Computed values

Formula  Space group  System  Functional  Surface energy [J m⁻²]
intermetallic CrIn₄(321) slab  Im3̄m  -  r²SCAN  0.77
silver lead fluoride (AgPbF₆)  P1̄  (100) facet  r²SCAN  0.17
HgZn2Te2Se  Cmc21  (010) surface  r2SCAN+rVV10  0.34
manganese iron silicide (Mn₃FeSi₄)  R3  (0001) facet  r²SCAN  2.06
Sc6Ni2Pd  Immm  (011) surface, no spin  r²SCAN  1.32
intermetallic Pr₄CoSn₈(112) slab  Pmm2  -  r²SCAN  0.89
sodium silver fluoride (NaAgF₄)  I4/mcm  (112) facet  r²SCAN  0.34
Ca3SbP  Pm-3m  (110) surface  r2SCAN+rVV10  0.45
Al(SeH)Se  Pm  (010) surface  r²SCAN  0.76
LiGeCl₃(011̄2) slab  R3c  -  r2SCAN+rVV10  0.18
cubic perovskite cesium tin chloride(310) slab  -  -  r2SCAN+rVV10  0.17
intermetallic Mn₂Pd₃(105) slab  I4/mmm  -  r²SCAN  1.55
lithium barium gallium germanide (Li₂BaGa₂Ge₂)  R3̄m  (101̄4) facet  r²SCAN  0.58
intermetallic MnCo₈(100) slab  I4/mmm  -  r²SCAN  2.54
potassium magnesium phosphide (KMgP)  P4/nmm  (001) facet  r²SCAN  0.18
hafnium vanadium silicide (HfVSi)  P4/nmm  (001) facet  r²SCAN  2.44